Calculated properties

We ran a hydrogen-like model (on r²SCAN+rVV10's band mass) on Br_S in Ac₂S₂Te (P-3m1, No. 164) (remark: a hydrogen-like estimate) and found that its HSE06 depth of the Br donor level below the CBM is 0.04 eV and its HSE06-calculated depth ΔE of the deepest defect level from the closer of Ec and Ev is 0.04 eV.